Computed values

When the (130) surface of Fe2NiB (I-4) is calculated with DFT (r2SCAN), the work function Φ is 4.28 eV.
We ran RPBE on a (010)-oriented surface of MgCoGa₂ (No. 63) and found that its E_ads(N) from RPBE is -0.03 eV.
We ran r2SCAN+rVV10 on GaAlSb₂ (No. 160) and found that its ionisation energy of a hydrogen-like donor is 4.8 meV, its effective Bohr radius of a hydrogenic donor is 109.7 angstrom and its static relative permittivity ε_r screening a point charge is 13.7.
We ran DFT (r2SCAN) on rock-salt CdO and found that its reaction energy for O₂ evolution is 5.03 eV per molecule and its mass of O₂ liberated in step 1 per unit mass of starting material is 12.5 %.
We ran DFT (r2SCAN) on RhSi₁₅C₁₆ (No. 8) and found that its largest local moment is 0.29 Bohr magnetons, its saturation magnetic polarisation J_s is 0.00 T and its ferromagnetic stabilization energy relative to the lowest competing magnetic order is -3 meV per magnetic atom.
When a (100)-oriented surface of HfZr₃C₄ (No. 221) (slab: large) is calculated with DFT (r2SCAN), the H adsorption energy (r2SCAN) is -0.62 eV, the E_ads of OH (r2SCAN) is -0.191 eV and the r2SCAN adsorption energy of H relative to that of OH is -0.43 eV.
We ran the study of a defect (r2SCAN, against HSE06's band edges) on Si on S's site in Er2ZnS4 (Pnma) and found that its defect formation enthalpy at mid-gap E_F under the growth conditions most favourable to the defect is 3.26 eV and its defect formation energy at mid-gap on the lowest-energy site under the most favorable growth conditions is 3.26 eV.
We ran r2SCAN+rVV10 on Sr₃Sc₄O₉ (No. 146) and found that its volume is 13.6 Å³ per atom.
When Lu₇InW₈O₃₂ (No. 5) is calculated with r2SCAN+U, the density is 9.77 g/cm3 and the energy above the convex hull of competing phases is 18 meV atom⁻¹.
We ran DFT (r2SCAN) on Ba₈SnW₁₆O₅₁(TeO₃)₇ (No. 8) and found that its formation enthalpy is -2.30 eV/atom.
When Fe₇Co₂₄Ge (No. 221) is calculated with DFT (r2SCAN), the formation enthalpy is 0.00 eV/atom.
When Hg₂₄Zn₇TcSe₃₂ (No. 121) is calculated with r2SCAN+rVV10, the magnetic moment is 0.00 μ_B/atom.
When K2Ag2GeSe4 (Fddd) is calculated with r2SCAN+rVV10, the density is 4.63 g/cm3, the energy above the convex hull of competing phases is -12 meV atom⁻¹ and the E_coh per atom is 3.28 eV/atom. As measured, K2Ag2GeSe4 (orthorhombic) has a density of 4.56 g/cm³ (X-ray density).
We ran r2SCAN+rVV10 on a (100)-oriented surface of Zn₂AlO₂N (No. 36) and found that its surface energy γ is 1.17 J/m².
When Bi4As2Se3 (P-3m1) is calculated with hybrid DFT (HSE06), the theoretical minimum vertical gap between the valence and conduction bands is 0.61 eV and the theoretical fundamental gap including spin–orbit effects is 0.00 eV.
We ran DFT (r2SCAN) on a (130)-oriented surface of Mn₅FeCo₆ (No. 65) and found that its surface energy γ is 2.30 J/m².
We ran the study of a defect (r2SCAN, against HSE06's band edges, with one trapped carrier's self-interaction removed) on Lu at the Sr position (LuSr) in Sr₅Ga₆O₁₄ (No. 14) and found that its defect formation enthalpy at mid-gap E_F under the growth conditions most favourable to the defect is 0.10 eV.
When PbGe₃ (No. 115) is calculated with r2SCAN+rVV10, the formation enthalpy is 0.19 eV/atom.
When BaMg2Bi2 (P-3m1) (temperature: 300) is calculated with Boltzmann equation in r2SCAN, the average κ_L at 300 K (BTE, r2SCAN) is 6.56 W m⁻¹ K⁻¹, the smallest eigenvalue of the κ_L tensor at 300 K (r2SCAN-BTE) is 6.17 W m⁻¹ K⁻¹, the lattice thermal conductivity anisotropy ratio κ_max/κ_min at 300 K (BTE, r2SCAN) is 1.09, the mean relative phonon linewidth at 300 K (BTE, r2SCAN) is 0.74 % and the off-diagonal fraction κ_OD/κ_L at 300 K (BTE, r2SCAN) is 0.61 %.
When Mg₂GaPN₄ (No. 7) (atoms: as cut, against: CdTe) is calculated with G0W0 from r2SCAN, the theoretical G0W0 band gap is 5.48 eV.
When Ti₈MnCu₃ (No. 123) is calculated with DFT (r2SCAN), the volume is 15.5 Å³ per atom.
We ran DFT (r2SCAN) on FeB₂ (No. 59) and found that its shear modulus is 170 GPa and its modulus of elasticity in tension is 424 GPa.
We ran DFT (r2SCAN) on CaPd₃Au₂ (No. 191) and found that its magnetic moment is 0.00 μ_B/atom.
When GdPd₂Si₂ (No. 139) is calculated with DFT (r2SCAN), the incompressibility is 139 GPa.